Computed values

Formula	Symmetry	System	Theory	Result
InAl2P2As	P3m1	-	r2SCAN meta-GGA	lattice constant a 4.007 Å; lattice constant c 9.887 Å
indium aluminum phosphide (InAl$_{2}$P$_{3}$)	P3m1	(11$\bar{2}$0) surface, slab thickness = 7.9 Å	HSE06@PBE	calculated band gap 2.08 eV